| compound | system | functional | remark | quadrupole coupling constant of ⁶⁷Zn [MHz] | local spin population from Voronoi analysis [electrons] |
|---|---|---|---|---|---|
| zinc monoxide | oxygen monovacancy adjacent to a nitrogen atom occupying an oxygen lattice site, charge 0, spin 1/2, about Cs symmetry, nucleus: Zn with 1 N at 1.87 Å and 2 O at 1.96 Å, 3.39 Å from the atom with the most spin | PBEsol on HSE06 geometries | this charge is never the stable one | 53.5 | 0.064 |